First-principles data

HSE06 hybrid DFT gives GaBiO₃ (space group P2₁/c) a computed VBM–CBM gap of 4.15 eV.
HISS predicts that AgPdSr₂(110) (space group Fm3̄m) (film thickness 10.6 Å) has a computed VBM–CBM gap of 0.00 eV.
HSE06 hybrid DFT gives Ni₃CoRh₈Mo₄ (space group Cm) a computed VBM–CBM gap of 0.00 eV.
r2SCAN meta-GGA predicts that a (110) thin film of Al₂CoIr (thickness ≈ 10 Å, Ge substituted for the outermost Al) has a computed VBM–CBM gap of 0.00 eV.
B1WC predicts that BiSrK (space group P4/nmm) has a computed VBM–CBM gap of 1.39 eV.
HSE06+D3(BJ) predicts that a nanosheet of Bi₅SbSe₃Te₆ (space group Cm) (1L) has a computed VBM–CBM gap of 1.22 eV.
MS2 predicts that CuKC₂ (space group P4/mmm) has a computed VBM–CBM gap of 1.87 eV.
HISS+SOC predicts that CuBaBSe₃(001) (space group C2/m) (film thickness 14.1 Å) has a computed VBM–CBM gap of 2.15 eV.
r2SCAN+rVV10 gives a nanosheet of GeTe (space group P3m1) (number of layers: 3) a computed VBM–CBM gap of 0.43 eV. In experiments on bulk GeTe (amorphous), the optical gap is 0.7 eV (298 K, Tauc gap).
HSE03 predicts that Pb₆S₅(110) (space group C2/m) (film thickness 11.8 Å) has a computed VBM–CBM gap of 0.00 eV.
HSE06 hybrid DFT predicts that a nanosheet of Sn₃Ge₃S₄Se₈ has a computed VBM–CBM gap of 1.00 eV.
HSE06 hybrid DFT predicts that Au₃Ba₄ (space group P1̄) has a computed VBM–CBM gap of 0.00 eV.
DFT (PBEsol) predicts that SnAu₂Ba(101̄0) (space group R3̄m) (film thickness 8.2 Å) has a computed VBM–CBM gap of 0.00 eV.
HSE06 hybrid DFT predicts that AlMn₂ (space group I4/mmm) has a computed VBM–CBM gap of 0.00 eV.
HSE06 hybrid DFT gives a nanosheet of MnTe₂ (space group P3̄m1) (number of layers: 3) a computed VBM–CBM gap of 0.00 eV.
HSE06 hybrid DFT gives Cu₈Si(101) (space group I4/mmm) (film thickness 13.1 Å) a computed VBM–CBM gap of 0.00 eV.